1. AuAsO4 (space group I-4), (100) surface, 9.0 Å film: HSEsol+SOC computed band gap 3.3 eV
2. triclinic intermetallic CaPd2Au10 (space group P-1, #2), neutral gold monovacancy (14-fold site), 26-atom cell: DFT-r2SCAN DOS within ~0.4 eV of E_F 0.318 states/eV per atom
3. orthorhombic Ga3Al5P8 (gallium aluminum phosphide) (space group Amm2, #38), tin-for-gallium substitution (site 2 of 2), 1 in 6: DFT-PBEsol (remark: doubtful) ΔE_sub 1.6 eV
4. tetragonal Zr4CN3 (space group P4/mmm, #123), boron-for-carbon substitution, 1 in 4: DFT-r2SCAN DOS within ~0.4 eV of E_F 0.287 states/eV per atom
5. hexagonal Zr4SnC2Se (space group P-6m2, #187), neutral zirconium monovacancy (site 2 of 2), 32-atom cell, from the pure elements: BLYP (remark: doubtful: it includes the strain energy of another functional's geometry) defect formation enthalpy ΔH_f 3.5 eV
6. trigonal Y2H2BrI3 (space group P3m1, #156): r2SCAN+D3(BJ) lattice parameter a 3.946 Å, lattice parameter c 15.12 Å
7. orthorhombic intermetallic CaYPt2 (space group Amm2, #38), (110) face, 10.0 Å film: r2SCAN+SOC (remark: doubtful: it includes the strain energy of another functional's geometry) E_surf 1.0 J/m²
8. cubic Ba4Cu3O6Se (space group Im-3m, #229), neutral argon at an interstitial site, 28-atom cell, from the pure elements: DFT-r2SCAN defect formation enthalpy ΔH_f 4.2 eV
9. intermetallic Ni2Ga2Al, (11-20) film, about 8 Å thick (on the ordered crystal's own axes), with In for the outermost Al: DFT-PBEsol computed band gap 0.0 eV
10. monoclinic Sb2STe2 (space group P2/m, #10), sheet, 2 layers: HSE06+D3 computed band gap 0.6 eV
11. tetragonal Hf2TiTaN (hafnium titanium tantalum nitride) (space group P4/mmm, #123): DFT-r2SCAN DOS within ~0.4 eV of E_F 0.649 states/eV per atom
12. kyanite (Al2SiO5) (space group P-1, #2), tungsten-for-aluminum substitution (site 1 of 4), 1 in 8: RS-DDH (remark: doubtful) computed maximum gap around the Fermi energy 4.854 eV; vs observed: undoped Al2SiO5 (kyanite, P-1): band gap 9.4 eV (300 K, normal-incidence specular reflectance)